Simulation summary

Compound & Space group & Method & Result \\
\hline
trigonal Pd₆K₂B₃ & P3̄, No. 147 & DFT (r2SCAN) & ρ_calc 4.25 g/cm3; atomization energy per atom 4.11 eV/atom; density of states at the Fermi level 0.359 per eV per atom \\
tetragonal VBO₄ & I4̄, No. 82 & r2SCAN+rVV10 & mean atomic volume 13.3 Å3/atom \\
orthorhombic VInO₄ & - & r2SCAN+rVV10 & enthalpy of formation -2.31 eV/atom \\
orthorhombic GeB₂O₄ & Pbcn, No. 60 & DFT (r2SCAN) & ρ_calc 3.44 g/cm3; formation energy with respect to competing phases 107 meV atom⁻¹; atomization energy per atom 6.05 eV/atom \\